Calculated properties

## amorphous InGaZnO4 of low density (5.24 g/cm³), Zn atom (bonded to 4 O; 3.83 Å from the defect) at an O vacancy holding one H (charge -1; as H on metal; the missing O was bonded to 2 In and 2 Zn; nearest metals Zn at 2.1 Å, In at 2.2 Å, In at 2.3 Å, Zn at 2.3 Å and Ga at 3.4 Å)
DFT (r2SCAN) results
remark: such values missed their lab check; a learned potential made the glass; it may ionize in a larger cell; metals trap two of the electrons, and in HSE06 such forms are almost never as stable as charge +1
quadrupole coupling C_Q of ⁶⁷Zn: -32.9 MHz
field-gradient asymmetry η: 0.65